## Sr2AlNbO6 (strontium aluminum niobate) (P4/mmm, No. 123), +0.8% isotropic strain within the (001) plane
LDA results
calculated band-gap energy: 0.53 eV

## ordered Ge0.125Si0.875C (P3m1, No. 156), -1.5% axial strain in the [0001] direction
PBE results
orientationally averaged effective hole mass (harmonic average): 0.660 m_0
strain energy: 3.985 meV per atom
uniaxial stress (tension positive): -7.901 GPa

## CrB-type yttrium monosilicide (Cmcm, No. 63), ε_biax = +2.4% in the (100) plane, all other strains zero
MS2 results
N(E) within ~0.2 eV of EF: 0.522 states/eV per atom
mean carrier speed at the Fermi energy: 4.488 10⁵ m/s

## ordered Ba0.5Ca0.5CO3 (R-3m, No. 166)
PBEsol+D3(BJ) results
formation energy from the elements: -2.41 eV per atom

## ordered W0.5Mo0.5O3 (P21, No. 4), +1% axial strain in the [100] direction
PBEsol results
maximum first-shell bond length around oxygen: 2.031 Å
mean strain normal to the load axis: -0.400 %

## YAlN2 (R3m, No. 160)
PBE results
formation energy from the elements: -1.21 eV per atom

## Mg2TiGeO6 (R3, No. 146)
LDA results
remark: doubtful: the differences between the cells may be largely numerical noise or rounding
CBM effective mass: 1.39 m_0

## MnRhNiGe (F-43m, No. 216)
RPBE results
frequency of the lowest Γ-point optical mode (negative values denote imaginary frequencies): 141.9 cm⁻¹

## Ti2P4Se (P-6m2, No. 187)
r²SCAN results
remark: doubtful: it includes the strain energy of another functional's geometry
formation energy from the elements: -0.13 eV per atom

## NbGe3 (Pm-3n)
PET-OMat-S (machine-learned potential) results
longitudinal wave speed cL in a polycrystal: 4.690 km s⁻¹
S-wave velocity of the polycrystalline material: 2.272 km s⁻¹
Debye temperature derived from elastic moduli: 294.3 K

## ZrSn3S6Te2 (Cm, No. 8)
PET-OMAD-S (machine-learned potential) results
frequency of the lowest Γ-point optical mode (negative values denote imaginary frequencies): 37.21 cm⁻¹

## GeSi3O8 (P3)
PBE results
calculated smallest valence-to-conduction band gap at the same k-point: 4.449 eV

## ordered Cd0.25Zn0.75S0.875Se0.125 (Cm, No. 8), +0.75% isotropic strain within the (010) plane
PBEsol results
unit cell dimension a: 26.75 Å
unit-cell edge length b: 3.855 Å
c: 6.773 Å
mass density: 4.524 g/cm³
average nearest-neighbor distance: 2.360 Å
shortest S–neighbor distance in the first coordination shell: 2.316 Å

## MnFe2Pd2Ni7 (P4mm, No. 99)
PBEsol results
unit cell dimension a: 3.598 Å
c: 10.65 Å
mass density: 9.520 g/cm³
average nearest-neighbor distance: 2.488 Å
shortest Fe–neighbor distance in the first coordination shell: 2.438 Å
maximum first-shell bond length around iron: 2.576 Å

## LiNbO3 (lithium niobate) (R3, No. 146), ordered R3 structure with 71% unlike-atom pairs
SevenNet-0 (machine-learned potential) results
total energy with respect to the R3c-ordered phase: 83.45 meV per atom

## Au3CuSn4 (P-3m1, No. 164), +2.4% axial strain in the [1-100] direction
PBEsol results
N(E) within ~0.2 eV of EF: 0.345 states/eV per atom
strain energy: 1.718 meV per atom
uniaxial stress (tension positive): 1.088 GPa

## ordered InP0.5As0.5 (P-4m2, No. 115)
PBE+D3(BJ) results
remark: doubtful: the gap is so narrow that the bands may be crossed or inverted
calculated smallest valence-to-conduction band gap at the same k-point: 0.033 eV

## ordered CaZr0.5Ti0.5O3 (P4/mmm, No. 123)
PBEsol results
unit cell dimension a: 3.993 Å
c: 7.920 Å
mass density: 4.145 g/cm³
average nearest-neighbor distance: 2.104 Å
min. NN distance for Ti: 1.883 Å

## In3GaSe4 (P3m1), -3% biaxial strain in the (0001) plane
PET-OMat-S+D3(BJ) (machine-learned potential) results
volume: 27.0 Å³ per atom

## In2Ga2Se3Te (P3m1), -2.4% biaxial strain in the (0001) plane
PET-MAD-S 1.6+D3(BJ) (machine-learned potential) results
volume: 27.3 Å³ per atom

## ScIn2GaO6 (R3)
r2SCAN+D3(BJ) results
calculated smallest valence-to-conduction band gap at the same k-point: 3.287 eV

## rock salt strontium telluride, -1.2% axial strain in the [001] direction
PBE results
static dielectric constant κ: 11.8

## ordered Zr0.5Ti0.5SeTe, isolated sheet, biaxial strain ε∥ = +0.75%
PET-MAD-S 1.6 (machine-learned potential) results
strain energy: 1.006 meV per atom
mean in-plane 2D stress (positive = tensile): 0.512 N/m

## beta-quartz germanium dioxide, pressure: 8 GPa
PBEsol results
remark: doubtful
orientationally averaged effective hole mass (harmonic average): 2.598 m_0